| Compound | Space group | Theory | Remark | Formation energy referenced to the R3m phases of BaTiO3 and SrTiO3 [meV atom⁻¹] |
|---|---|---|---|---|
| BST50 | R3m | HSE06 | doubtful: it includes the strain energy of another functional's geometry | 10.18 |